* Sr3Mg7Pt4 [C2/m, no. 12]: DFT-r2SCAN second-order elastic constant C46 1.4 GPa
* AgZn2Al [R3m, no. 160]: DFT-r2SCAN second-order elastic constant C11 116 GPa, second-order elastic constant C12 94.5 GPa, second-order elastic constant C13 59.2 GPa, second-order elastic constant C33 200 GPa, second-order elastic constant C44 33.2 GPa, second-order elastic constant C14 -3.6 GPa
* La2RuCuN [P4/mmm, no. 123]: DFT-r2SCAN second-order elastic constant C11 164 GPa, second-order elastic constant C12 49.6 GPa, second-order elastic constant C13 53.8 GPa, second-order elastic constant C33 342 GPa, second-order elastic constant C44 23.5 GPa, second-order elastic constant C66 30.0 GPa
* V2Al5 [P4/mbm, no. 127]: DFT-r2SCAN second-order elastic constant C11 214 GPa, second-order elastic constant C12 66.4 GPa, second-order elastic constant C13 29.6 GPa, second-order elastic constant C33 253 GPa, second-order elastic constant C44 74.8 GPa, second-order elastic constant C66 77.7 GPa
* Na5UO2(HSO4)(SO4)3·H2O [P-1]: DFT-r2SCAN second-order elastic constant C11 50.1 GPa, second-order elastic constant C12 21.8 GPa, second-order elastic constant C13 24.9 GPa, second-order elastic constant C22 72.7 GPa, second-order elastic constant C23 22.2 GPa, second-order elastic constant C33 85.5 GPa
* potassium metaarsenate [P212121, no. 19]: DFT-r2SCAN second-order elastic constant C44 6.2 GPa, second-order elastic constant C55 10.3 GPa, second-order elastic constant C66 19.5 GPa
* Co6GaAl5 [Cmmm]: DFT-r2SCAN second-order elastic constant C44 152 GPa, second-order elastic constant C55 152 GPa, second-order elastic constant C66 92.6 GPa
* Cs2KInBr6 [P21/c, no. 14]: r2SCAN+rVV10 second-order elastic constant C46 -0.4 GPa
* Cr2ZrTaO8 [Cmmm]: r2SCAN+U second-order elastic constant C44 128 GPa, second-order elastic constant C55 84.2 GPa, second-order elastic constant C66 43.6 GPa
* Hf3Ru3GeSi2 [P-62m, no. 189]: DFT-r2SCAN second-order elastic constant C11 355 GPa, second-order elastic constant C12 129 GPa, second-order elastic constant C13 156 GPa, second-order elastic constant C33 298 GPa, second-order elastic constant C44 126 GPa
* Ca3Tl [Fm-3m, no. 225]: DFT-r2SCAN second-order elastic constant C11 31.6 GPa, second-order elastic constant C12 20.1 GPa, second-order elastic constant C44 21.9 GPa
* Sc5Zn3 [P4/mmm, no. 123]: DFT-r2SCAN second-order elastic constant C11 114 GPa, second-order elastic constant C12 50.2 GPa, second-order elastic constant C13 55.3 GPa, second-order elastic constant C33 98.6 GPa, second-order elastic constant C44 68.8 GPa, second-order elastic constant C66 54.4 GPa